Simulation summary

1. Sc4RhAu2Ag (R-3m), (10-10) surface, 4.1 Å film: r2SCAN+SOC WF 3.23 eV
2. intermetallic NbPd(101) surface (P4/mmm), thickness t = 9.2 Å: DFT-r2SCAN WF 4.62 eV
3. L21 HfPd2Al(110) surface, thickness t = 4.5 Å: DFT-PBEsol WF 4.14 eV
4. HgGeSe (P21/m), (100) surface, 15.7 Å film: DFT-PBEsol WF 4.23 eV
5. intermetallic AgCu2Al(100) surface (Pmmn), thickness t = 12.9 Å: PBEsol+D3(BJ) WF 4.85 eV
6. intermetallic Ta8Ni(110) surface (I4/mmm), thickness t = 13.5 Å: DFT-PBEsol WF 4.92 eV
7. intermetallic Ni2AgIn(10-10) surface (P-3m1), thickness t = 14.6 Å: DFT (LDA) WF 4.47 eV
8. Sc5SbTe4(001) surface (I4/m), thickness t = 8.7 Å: HISS WF 3.11 eV
9. intermetallic TiNbMo4Ru2(11-20) surface (R-3m), thickness t = 8.8 Å: r2SCAN+D3(BJ)-ATM WF 4.58 eV
10. intermetallic NbRuAu(100) surface (Cmcm), thickness t = 6.1 Å: vdW-DF WF 3.93 eV
11. intermetallic V8Ir(110) surface (I4/mmm), thickness t = 6.3 Å: DFT-r2SCAN WF 4.85 eV
12. intermetallic ScPt2Zn(110) surface (P4/mmm), thickness t = 9.3 Å: DFT-PBEsol WF 4.33 eV
13. intermetallic V8Sn, slab cut parallel to the (101) plane, approximately 12 Å thick, {310} in cubic notation, with silicon replacing the outermost tin: DFT-PBEsol WF 3.69 eV
14. Ti4Nb2Mo, (001) film, about 12 Å thick ({11-20} on the underlying hexagonal axes): DFT-PBEsol WF 3.99 eV
15. La2Zn6Ge3 (P-62m), (10-10) surface, 6.6 Å film: r2SCAN+SOC WF 3.24 eV
16. intermetallic Rh5Sn(010) surface (C2/m), thickness t = 3.9 Å: DFT (LDA) WF 5.29 eV
17. intermetallic HfAg(001) surface (P4/nmm), thickness t = 19.6 Å: DFT-HSE06 WF 4.30 eV
18. HfZr3CN3 (P4mm), (110) surface, 4.6 Å film: DFT-HSE06 WF 2.22 eV
19. intermetallic YScZnIn(110) surface (F-43m), thickness t = 10.0 Å: r2SCAN+rVV10 WF 3.91 eV
20. intermetallic MoMnFeAl(110) surface (F-43m), thickness t = 8.2 Å: rMS-RPBEl WF 4.59 eV
21. intermetallic Sr2PdAg(110) surface (Fm-3m), thickness t = 13.2 Å: mTASK WF 1.43 eV
22. intermetallic Y2FeGa6, slab cut parallel to the (111) plane, with a thickness of about 15 Å, orientation given in the ordered crystal's own axes: DFT-r2SCAN WF 4.26 eV
23. intermetallic RuPdGa2(110) surface (P4/mmm), thickness t = 4.3 Å: DFT (LDA) WF 4.93 eV
24. Sc2SiS(11-20) surface (R-3m), thickness t = 7.4 Å: DFT-r2SCAN WF 4.01 eV
25. Sc3Zn2In (P4/mmm), (101) surface, 9.5 Å film: r2SCAN+SOC WF 3.64 eV
26. intermetallic Ca3Pd2Au(010) surface (Cmmm), thickness t = 14.8 Å: DFT-HSE06 WF 2.72 eV
27. intermetallic LaScPd2Ga2(10-10) surface (P-3m1), thickness t = 7.7 Å: BLYP WF 3.37 eV
28. intermetallic Hf3Mo2Pd(010) surface (Cmmm), thickness t = 13.7 Å: HISS WF 4.64 eV
29. titanium vanadium carbide Ti2VC (P6_3/mmc), (11-20) facet, thickness t = 5.9 Å: r2SCAN+rVV10 WF 3.28 eV
30. vanadium tungsten aluminum carbide V3WAl2C2 (P3m1), (11-20) facet, thickness t = 4.4 Å: DFT-HSE06 WF 3.99 eV
31. Ti3Nb3GeSi2(10-10) surface (P-62m), thickness t = 17.7 Å: DFT-HSE06 WF 4.15 eV
32. scandium cobalt silicide Sc2Co2Si (C2/c), (100) facet, thickness t = 12.7 Å: TASK WF 3.29 eV